cubic Pt7Sb (Fm-3m)
functional: PBEsol
compression modulus: 253 GPa

MgCdCl4 (P2/m)
functional: PBE+D3(BJ)
lowest ω_opt(Γ) (< 0 if imaginary): 64.66 cm^-1
average high-frequency dielectric constant: 3.179
n_avg (long-wavelength limit, mean over directions): 1.783

cubic caesium lead chloride, biaxial ε∥ = -1.6%, (001) plane
functional: WC
calculated electronic band gap: 1.8 eV

trigonal NiAg2In (P3m1), 4 GPa
functional: PBE
N(E) within ~0.2 eV of EF: 0.515 states/eV per atom
average Fermi velocity: 5.602 10⁵ m/s

cubic BaSrHfPbO6 (F-43m)
functional: r²SCAN
lowest ω_opt(Γ) (< 0 if imaginary): -149.5 cm^-1

B1 lanthanum monotelluride, ε_biax = +1.5% in the (110) plane, all other strains zero
functional: r2SCAN+rVV10
N(E) within ~0.2 eV of EF: 0.709 states/eV per atom
average Fermi velocity: 6.369 10⁵ m/s

PtCu5 (P-3m1)
functional: r²SCAN
N(E) within ~0.2 eV of EF: 0.311 states/eV per atom

tetragonal Cu2PbGeS4 (I-4), biaxial ε∥ = +1.2%, (001) plane
functional: r²SCAN
lowest ω_opt(Γ) (< 0 if imaginary): 41.01 cm^-1